compound, space group, case, theory, result
Bi₂O₃, P4̄2₁c, interstitial nickel (Niᵢ), "the study of a defect (r2SCAN, against HSE06's band edges, with one trapped carrier's self-interaction removed)", "ΔEf of the defect at midgap under optimal growth conditions for its formation -0.56 eV; interstitial incorporation energy of nickel from its elemental phase, with the Fermi level at the centre of the band gap -0.76 eV"
BaSnO₂, P2₁/c, indium replacing tin (In_Sn), "the study of a defect (r2SCAN, against HSE06's band edges, with one trapped carrier's self-interaction removed)", ΔEf of the defect at midgap under optimal growth conditions for its formation 0.58 eV
AgCu₂TaTe₄, P4̄2m, interstitial hydrogen (Hᵢ), "the study of a defect (r2SCAN+rVV10, against HSE06's band edges)", ΔEf of the defect at midgap under optimal growth conditions for its formation 1.79 eV
diamond-cubic Ge, Fd3̄m, substitutional phosphorus dopant (P_Ge), "the study of a defect (r2SCAN, against HSE06's band edges)", ΔEf of the defect at midgap under optimal growth conditions for its formation 0.58 eV
ordered ScGa₀.₅Al₀.₅O₃, P2₁/c, interstitial chlorine (Clᵢ), "the study of a defect (r2SCAN, against HSE06's band edges)", "ΔEf of the defect at midgap under optimal growth conditions for its formation 8.60 eV; interstitial incorporation energy of chlorine from its elemental phase, with the Fermi level at the centre of the band gap 7.40 eV"
Sn₃O₄F₄, C2/c, fluorine self-interstitial (Fᵢ), "the study of a defect (r2SCAN+rVV10, against HSE06's band edges)", ΔEf of the defect at midgap under optimal growth conditions for its formation 2.79 eV; interstitial formation energy at mid-gap (elemental reference) 0.36 eV
stannite Cu₂ZnGeS₄, -, interstitial hydrogen (Hᵢ), "the study of a defect (r2SCAN, against HSE06's band edges)", ΔEf of the defect at midgap under optimal growth conditions for its formation 1.86 eV
calcite-type AlBO₃, -, interstitial chlorine (Clᵢ), "the study of a defect (r2SCAN+rVV10, against HSE06's band edges)", "ΔEf of the defect at midgap under optimal growth conditions for its formation 10.02 eV; interstitial incorporation energy of chlorine from its elemental phase, with the Fermi level at the centre of the band gap 8.82 eV"
YBi₃O₆, R3̄, lead replacing bismuth (Pb_Bi), "the study of a defect (r2SCAN, against HSE06's band edges, with one trapped carrier's self-interaction removed)", ΔEf of the defect at midgap under optimal growth conditions for its formation -0.10 eV
TlInO₂, R3̄m, cadmium replacing indium (Cd_In), "the study of a defect (r2SCAN, against HSE06's band edges)", ΔEf of the defect at midgap under optimal growth conditions for its formation 0.66 eV
InAlO₃, R3̄, interstitial hydrogen (Hᵢ), "the study of a defect (r2SCAN, against HSE06's band edges)", ΔEf of the defect at midgap under optimal growth conditions for its formation 0.30 eV
Sc2TeI4, C2/m, interstitial H, "the study of a defect (r2SCAN+rVV10, against HSE06's band edges)", ΔEf of the defect at midgap under optimal growth conditions for its formation 1.32 eV